gaseous ScH2(OH)⁺ (doublet, rearranged, cation of: dihydrido(hydroxo)scandium) was studied in ωB97X-D3(BJ), where its Hirshfeld charge of the scandium atom equals 1.03 e and its net Hirshfeld spin population at the Sc site equals 0.93.
Within DD-PBE0 on HSE06 geometries, the O_N defect in sinoite (disilicon dinitride oxide) (charge -2, spin 1/2, about C1 symmetry, nucleus: N with 3 Si at 1.71 to 1.82 Å, 1.82 Å from the atom with the most spin) (remark: this charge is never the stable one) is found to have a ¹⁴N isotropic hyperfine coupling constant of 36.7 MHz, a ¹⁴N anisotropic hyperfine constant b (A∥ = a + 2b) of 1.95 MHz, a quadrupolar coupling constant C_Q for nitrogen-14 of -2.08 MHz and a N↑ − N↓ in the atom's Voronoi cell of 0.050 electrons.
In-substituted Ga0.75Sc0.25N in the layered hexagonal phase, kept flat, with In at 2.08% cation-site occupancy (σ = 0, single SQS configuration, Ga35Sc12InN48) was studied in r2SCAN+rVV10, where its ECN(Ga) equals 3.9, its mean bond length around Ga equals 1.985 Å, its ECN(Sc) equals 4.6, its mean bond length around Sc equals 2.119 Å, its ECN(In) equals 4.5 and its mean bond length around In equals 2.152 Å.
Within DD-r2SCAN, the Te_O defect in monoclinic zirconium oxide (oxygen site having 3 zirconium neighbours, mean distance 2.09 Å, excess of spin-up over spin-down worth 1 μB at charge +3 and 0 μB at charge +2, charge +3 relaxed to a metastable form) (remark: it has rearranged away from the named sites; one charge is never the lowest (negative U)) is found to have a (3+/2+) triple donor level above the valence band of 2.33 eV and a (3+/2+) triple donor level below the conduction band of 3.68 eV.
The reaction O-H* + (O)2Hf(NEtMe)2* → (O)3Hf(NEtMe)* + HNEtMe (later ligand exchange; following O-H* + Hf(NEtMe)4 → O-Hf(NEtMe)3* + HNEtMe and then O-H* + O-Hf(NEtMe)3* → (O)2Hf(NEtMe)2* + HNEtMe; the grafted Hf is bonded to two O and one OH of the surface) on hydroxylated (0001) surface of α-Al2O3 with a bridging OH density of 15.3 nm⁻² (surface supercell of 1.37 nm²) was studied in RPBE//r2SCAN+rVV10 (remark: r2SCAN+rVV10 missed its lab check on barriers), where its E_a equals 0.11 eV, its barrier for the back reaction of the adsorbed products equals 1.05 eV and its overall barrier height, largest energy difference between any state and a later, higher one, counting desorption equals 0.11 eV.
an isolated pair of neutral Ar and Br atoms (lowest electronic state found) was studied in scalar-relativistic r2SCAN, where its highest occupied molecular orbital (HOMO) energy at r = 1.1 Å equals -2.39 eV, its highest occupied molecular orbital (HOMO) energy at r = 1.2 Å equals -2.35 eV, its highest occupied molecular orbital (HOMO) energy at r = 1.3 Å equals -2.31 eV, its highest occupied molecular orbital (HOMO) energy at r = 1.4 Å equals -2.29 eV, its highest occupied molecular orbital (HOMO) energy at r = 1.5 Å equals -2.10 eV and its highest occupied molecular orbital (HOMO) energy at r = 1.6 Å equals -2.20 eV.
the gas-phase dissociative ionization e⁻ + SnCp → Sn⁺ + Cp + 2 e⁻ was studied in PBE0-D3(BJ)//ωB97X-D3(BJ) (remark: not checked against measurements), where its thermochemical onset at 0 K equals 9.55 eV.
an unsupported (100) nanosheet comprising 6 cationic layers of orthorhombic Pca21-Hf0.5Zr0.5O2 (polarization along c, alternating Hf/Zr cation planes, biaxially strained by -3%, bare surfaces) was studied in r2SCAN+rVV10 (remark: this method missed its lab check), where its cation interlayer relaxation Δd_1,2 vs. bulk (counted from the P+ surface) equals 1.6 %, its cation interlayer relaxation Δd_2,3 vs. bulk (counted from the P+ surface) equals 0.8 %, its cation interlayer relaxation Δd_3,4 vs. bulk (counted from the P+ surface) equals 0.5 %, its cation interlayer relaxation Δd_4,5 vs. bulk (counted from the P+ surface) equals 0.9 % and its cation interlayer relaxation Δd_5,6 vs. bulk (counted from the P+ surface) equals 2.1 %.